According to binary-encounter-Bethe (BEB) theory on G0W0 levels//ωB97X-D3(BJ), gaseous GeMeEt (name: ethyl(methyl)germanium) (remark: not checked against measurements) has an electron-impact TICS at 70 eV of 13.7 Å², an electron-impact TICS at 100 eV of 12.9 Å², an electron-impact TICS at 200 eV of 9.79 Å², an electron-impact TICS at 500 eV of 5.55 Å² and an electron-impact TICS at 1000 eV of 3.31 Å².
At the binary-encounter-Bethe (BEB) theory on G0W0 levels//ωB97X-D3(BJ) level, gaseous MoBr2 (name: molybdenum dibromide) (remark: not checked against measurements) shows an electron-impact TICS at 70 eV of 14.5 Å², an electron-impact TICS at 100 eV of 13.6 Å², an electron-impact TICS at 200 eV of 10.3 Å², an electron-impact TICS at 500 eV of 5.84 Å² and an electron-impact TICS at 1000 eV of 3.49 Å².